Computed values

formula; symmetry; system; theory; computed VBM–CBM gap [eV]
In2Pd2AgNi; #156; +2% biaxial strain in the (11-20) plane, other dimensions held; r2SCAN; 0.0
InCoRe; #107; -; HISS; 0.0
BaNiSi; P213; on the lattice of BaPdSi; PBEsol; 0.0
Cd4GeSiO8; #10; -; evGW@r2SCAN; 2.6